Calculated properties

tetragonal AlLaO₃ (I4/mcm), under uniaxial strain of +3% in the [001] direction by DFT-PBE → energy relative to the unstrained cell 6.873 meV/atom, uniaxial stress, positive in tension 6.632 GPa
monoclinic ScB₂N₃ (Cm), (001)-plane biaxial strain: +0.5% by SevenNet-0 (machine-learned potential) → energy relative to the unstrained cell 0.440 meV/atom, mean in-plane stress, positive in tension 1.638 GPa
monoclinic Cu₇InO₄ (C2/m), +1% strain along [001], no Poisson relaxation by MACE-MPA-0+D3(BJ) (machine-learned potential) → energy relative to the unstrained cell 0.349 meV/atom, uniaxial stress, positive in tension 0.796 GPa
rhombohedral Al₂PAs (R3m), (0001)-plane biaxial strain: +1.5% by GFN1-xTB (tight binding) → energy relative to the unstrained cell 4.214 meV/atom, mean in-plane stress, positive in tension 2.046 GPa
hexagonal Fe₃Li₂TeO₈ (P6₃mc), (0001)-plane biaxial strain: +1.5% by MACE-MPA-0 (machine-learned potential) → energy relative to the unstrained cell 3.206 meV/atom, mean in-plane stress, positive in tension 3.012 GPa
CdI2-type HfSe₂, (0001)-plane biaxial strain: +1.6% by optB88-vdW → energy relative to the unstrained cell 5.736 meV/atom, mean in-plane stress, positive in tension 2.210 GPa
monoclinic MnNb₄C₂S₄ (P2/m), under uniaxial strain of +2% in the [100] direction by MACE-MPA-0 (machine-learned potential) → energy relative to the unstrained cell 3.493 meV/atom, uniaxial stress, positive in tension 3.650 GPa
trigonal InHgPt (P3m1), (0001)-plane biaxial strain: -2.4% by DFT-r2SCAN (remark: doubtful) → energy relative to the unstrained cell 9.173 meV/atom
rock-salt LiH, under uniaxial strain of -3% in the [110] direction by PBE+D3(BJ) → energy relative to the unstrained cell 2.400 meV/atom, uniaxial stress, positive in tension -3.611 GPa
monoclinic Ga₄P₂AsSb (Cm), strained +2.25% in shear between [100] and [010] by DFT-PBE → energy relative to the unstrained cell 1.217 meV/atom, shear stress 0.735 GPa
orthorhombic Ag₂Sr (Imma), +3% biaxial strain parallel to (001), zero out-of-plane strain by SevenNet-l3i5 (machine-learned potential) → energy relative to the unstrained cell 11.47 meV/atom, mean in-plane stress, positive in tension 2.084 GPa
orthorhombic Sn₄Pt (Ccce), under uniaxial strain of -3% in the [001] direction by DFT-r2SCAN (remark: doubtful: the k-mesh, or the interpolation on it, may be too coarse) → energy relative to the unstrained cell 6.462 meV/atom, uniaxial stress, positive in tension -2.764 GPa
monoclinic Ge₂SiN₄ (Cc), strained +3.38% in shear between [010] and [001] by DFT-r2SCAN → energy relative to the unstrained cell 4.164 meV/atom, shear stress 3.675 GPa
monoclinic Ti₃HfO₈ (P2), under uniaxial strain of +1% in the [001] direction by GFN1-xTB (tight binding) → energy relative to the unstrained cell 0.602 meV/atom, uniaxial stress, positive in tension 1.942 GPa
SnSi3Ge4 (P3m1), +1.5% shear strain between [0001] and [1-100] by PET-OMAD-S (machine-learned potential) → energy relative to the unstrained cell 0.530 meV/atom, shear stress 0.489 GPa
cubic MgCe (Pm3̄m), +2.4% strain along [001], no Poisson relaxation by PET-OMat-S (machine-learned potential) → energy relative to the unstrained cell 1.571 meV/atom, uniaxial stress, positive in tension 0.723 GPa
Cr6RuIrN2 (P4/mmm), +2% biaxial strain in the (001) plane by MACE-MPA-0 (machine-learned potential) → energy relative to the unstrained cell 11.62 meV/atom, mean in-plane stress, positive in tension 7.946 GPa
InAl2P3 (P3m1), +3.6% shear strain between [0001] and [1-100] by GFN1-xTB (tight binding) → energy relative to the unstrained cell 2.513 meV/atom, shear stress 0.958 GPa
rhombohedral Sn₂ZnMgO₆ (R3), +2.4% biaxial strain parallel to (0001), zero out-of-plane strain by DFT-PBEsol → energy relative to the unstrained cell 15.38 meV/atom, mean in-plane stress, positive in tension 9.052 GPa
Ba3Ti2SnO9 (Cmm2), +2.4% uniaxial strain along [010], other dimensions held by rigid-ion Morse (force field) (remark: doubtful) → energy relative to the unstrained cell 6.790 meV/atom, uniaxial stress, positive in tension 6.669 GPa
Ru5Rh (Pmm2), +1% biaxial strain in the (001) plane by PET-OMat-S (machine-learned potential) → energy relative to the unstrained cell 5.126 meV/atom, mean in-plane stress, positive in tension 5.829 GPa
monoclinic MoNb₂HfN₄ (P2/m), (001)-plane biaxial strain: +3% by MACE-MPA-0 (machine-learned potential) → energy relative to the unstrained cell 28.13 meV/atom, mean in-plane stress, positive in tension 12.14 GPa
GaIn₅Se₆, two-dimensional crystal, strained +2% along both in-plane axes by DFT-PBEsol → energy relative to the unstrained cell 5.130 meV/atom, mean in-plane stress, positive in tension 1.367 N/m
orthorhombic VTaIn₂O₈ (Amm2), under uniaxial strain of +2.4% in the [010] direction by DFT-PBEsol → energy relative to the unstrained cell 3.196 meV/atom, uniaxial stress, positive in tension 3.064 GPa
orthorhombic NiCoTi₂Ge₂ (Pmn2₁), +2.4% biaxial strain parallel to (001), zero out-of-plane strain by PET-OMat-S (machine-learned potential) → energy relative to the unstrained cell 15.26 meV/atom, mean in-plane stress, positive in tension 6.944 GPa
willemite-II Si₃N₄, under uniaxial strain of +1.5% in the [001] direction by non-SCC DFTB (tight binding) → energy relative to the unstrained cell 1.918 meV/atom, uniaxial stress, positive in tension 4.383 GPa
rhombohedral BiTe (R3̄m), (0001)-plane biaxial strain: +1.5% by PET-MAD-S 1.6 (machine-learned potential) (remark: doubtful: it relaxed to a cell whose proportions differ from the given one's by over 8%) → energy relative to the unstrained cell 1.296 meV/atom, mean in-plane stress, positive in tension 0.358 GPa
2H-SnS₂, (0001)-plane biaxial strain: -2.4% by PBE+D3(BJ) → energy relative to the unstrained cell 12.87 meV/atom, mean in-plane stress, positive in tension -3.916 GPa
orthorhombic Au₂CaBaSi₂ (Pmm2), under uniaxial strain of -1.5% in the [001] direction by PET-OMAD-S (machine-learned potential) → energy relative to the unstrained cell 1.348 meV/atom, uniaxial stress, positive in tension -1.255 GPa
InAlPAs (P3m1), +4.5% uniaxial strain along [11-20] by PET-MAD-S 1.6 (machine-learned potential) → energy relative to the unstrained cell 13.43 meV/atom, uniaxial stress, positive in tension 3.936 GPa
VYS₆, two-dimensional crystal, strained +1.2% along both in-plane axes by SevenNet-0 (machine-learned potential) → energy relative to the unstrained cell 1.095 meV/atom, mean in-plane stress, positive in tension 0.595 N/m
ScAlO3 (R32), +0.75% biaxial strain in the (10-10) plane by PET-OMAD-S (machine-learned potential) → energy relative to the unstrained cell 1.269 meV/atom, mean in-plane stress, positive in tension 2.648 GPa